DFT results

| formula | system | method | remark | Bader partial charge on the reacting H atom in the transition-state structure [e] |
|---|---|---|---|---|
| amorphous HfO2 with 6.7 OH/nm² | reaction C8H11O3Si* + H2O → C8H12O3Si + OH* at a full inhibitor layer of trimethoxy(phenyl)silane (bound by SiPh(OMe)3 + H* → SiC8H11O2* + CH4O; 2.5 per nm²), 1.19 nm² supercell | r2SCAN+rVV10 | an unconfirmed saddle; one patch of a glass that a learned potential made | 0.64 |